Computed values

DFT-r2SCAN predicts that the F-43m phase of GaSb with Sn-for-Ga substitution at 6.25% of the Ga positions (doping level 1.1×10²¹ cm⁻³) (neutral dopants in a periodic supercell, lattice constants fixed at the undoped r2SCAN+rVV10 values, without SOC) (remark: the same calculation in HSE06 missed its lab check; the sampled k-points may miss some valleys) has an increase in the optical gap ΔE$_g$,opt (undoped host, equal electron density in jellium) of 0.699 eV, a conductivity effective mass of the undoped host with an equal electron concentration in jellium of 0.204 mₑ and a bare plasma frequency ω$_p$ of the dopant-free host with equally many electrons in jellium of 2.73 eV.
LAK on r²SCAN geometries predicts that carbon-doped GaAlAs$_2$ (P-4m2) containing 3.4×10²⁰ cm⁻³ of substitutional C_As (1.56% of that sublattice) (ordered alloy, neutral dopants in a periodic supercell, undoped r2SCAN lattice parameters, without SOC) (remark: the same calculation in HSE06 missed its lab check) has an optical bandgap increase with E$_F$ lowered rigidly in the undoped host bands to give the same hole count of 0.153 eV, a plasma effective mass of holes (undoped host, rigid bands, same carrier density) of 0.483 mₑ and an unscreened plasma frequency ħω_p (rigid-band model of the undoped host, same hole density) of 0.988 eV.
LAK on r²SCAN geometries gives Ge (Fd-3m) with Zn on 0.781% of the Ge sites (3.4×10²⁰ cm⁻³) (periodic array of neutral dopants, at the undoped r2SCAN lattice, no spin-orbit coupling, conduction band edge taken at L) (remark: the same calculation in HSE06 missed its lab check) an optical bandgap increase with E$_F$ lowered rigidly in the undoped host bands to give the same hole count of 0.589 eV, a plasma effective mass of holes (undoped host, rigid bands, same carrier density) of 0.296 mₑ and an unscreened plasma frequency ħω_p (rigid-band model of the undoped host, same hole density) of 1.78 eV.
HSE06 on r²SCAN geometries predicts that InN (P63mc) with Sn on 6.25% of the In sites (2.0×10²¹ cm⁻³) (periodic array of neutral dopants, at the undoped r2SCAN lattice, no spin-orbit coupling) (remark: this method missed its lab check) has a Burstein–Moss shift of the undoped host at the same electron concentration in the rigid-band approximation of 2.386 eV, a m*$_e$,opt of the undoped host in the RBA at matched carrier density of 0.522 mₑ and an unscreened plasma frequency ħω_p (rigid-band model of the undoped host, same electron density) of 2.30 eV.
HSE06 on r²SCAN geometries gives germanium (space group Fd-3m) substitutionally doped with vanadium to 6.8×10²⁰ atoms/cm³ (1.56 atomic percent) (periodic dopants in the neutral charge state, undoped r2SCAN lattice vectors, spin-orbit effects omitted, bottom of the conduction band taken at L) (remark: this method missed its lab check) an absorption-edge blueshift for the pristine host with as many holes and a uniform compensating background of 0.576 eV, an optical mass of the pristine host at the same hole density with compensating jellium of 0.289 mₑ and an unscreened free-carrier plasma energy of the dopant-free host under p-type jellium doping to the same carrier concentration of 1.80 eV.
TASK on r²SCAN geometries gives heavily doped InGaZnO$_4$ (R3m) in which 1.4×10²¹ tantalum atoms per cm³ replace 11.1% of the zinc atoms (crystal with separate Ga and Zn layers, neutral dopants in a periodic supercell, undoped r2SCAN lattice parameters, C$_s$ site symmetry, without SOC) (remark: the same calculation in HSE06 missed its lab check; another form is close in energy, and other methods may prefer it) a Burstein–Moss shift of the undoped host at the same electron concentration in the rigid-band approximation of 1.798 eV, a m*$_e$,opt of the undoped host in the RBA at matched carrier density of 0.639 mₑ and an unscreened plasma frequency ħω_p (rigid-band model of the undoped host, same electron density) of 2.43 eV.
HSE06 on r²SCAN geometries gives InSb (F-43m) with Te on 6.25% of the Sb sites (9.0×10²⁰ cm⁻³) (periodic array of neutral dopants, at the undoped r2SCAN+rVV10 lattice, no spin-orbit coupling) (remark: this method missed its lab check) a Burstein–Moss shift of the undoped host at the same electron concentration in the rigid-band approximation of 1.222 eV, a m*$_e$,opt of the undoped host in the RBA at matched carrier density of 0.201 mₑ and an unscreened plasma frequency ħω_p (rigid-band model of the undoped host, same electron density) of 2.49 eV.
DFT-r2SCAN predicts that the F-43m CdTe host with chlorine incorporated at 1.56% of the tellurium lattice positions (2.3×10²⁰ cm⁻³) (neutral dopants in a periodic supercell, lattice constants fixed at the undoped r2SCAN+rVV10 values, without SOC) (remark: the same calculation in HSE06 missed its lab check) has a Burstein–Moss shift of the undoped host at the same electron concentration in the rigid-band approximation of 0.850 eV, a m*$_e$,opt of the undoped host in the RBA at matched carrier density of 0.275 mₑ and an unscreened plasma frequency ħω_p (rigid-band model of the undoped host, same electron density) of 1.06 eV.
HSE06 on r²SCAN geometries predicts that GaSb (F-43m) with Si on 6.25% of the Sb sites (1.1×10²¹ cm⁻³) (periodic array of neutral dopants, at the undoped r2SCAN+rVV10 lattice, no spin-orbit coupling) (remark: this method missed its lab check) has an optical bandgap increase with E$_F$ lowered rigidly in the undoped host bands to give the same hole count of 0.694 eV, a plasma effective mass of holes (undoped host, rigid bands, same carrier density) of 0.349 mₑ and an unscreened plasma frequency ħω_p (rigid-band model of the undoped host, same hole density) of 2.08 eV.
HSE06 on r²SCAN geometries predicts that P-4m2 GaAlAs$_2$ doped with 1.4×10²¹ cm⁻³ Se (6.25% of the As sites) (ordered alloy, neutral dopants in a periodic supercell, undoped r2SCAN lattice parameters, without SOC) (remark: this method missed its lab check) has a Burstein–Moss shift of the undoped host at the same electron concentration in the rigid-band approximation of 0.486 eV, a m*$_e$,opt of the undoped host in the RBA at matched carrier density of 0.356 mₑ and an unscreened plasma frequency ħω_p (rigid-band model of the undoped host, same electron density) of 2.30 eV.
DFT-r2SCAN gives cubic ZnS (F-43m) with Br at 6.25% of the S positions and a dopant density of 1.6 × 10²¹ /cm³ (periodic neutral impurities, r2SCAN lattice of the undoped host, spin-orbit coupling neglected) (remark: the same calculation in HSE06 missed its lab check; the sampled k-points may miss some valleys) an increase in the optical gap ΔE$_g$,opt (undoped host, equal electron density in jellium) of 1.297 eV, a conductivity effective mass of the undoped host with an equal electron concentration in jellium of 0.504 mₑ and a bare plasma frequency ω$_p$ of the dopant-free host with equally many electrons in jellium of 2.09 eV.